* tetragonal NaIn3P2Te2 (space group P-4m2, tetragonal), -3% (001) biaxial strain: HISS (remark: without LO-TO splitting) highest zone-center phonon 346 cm⁻¹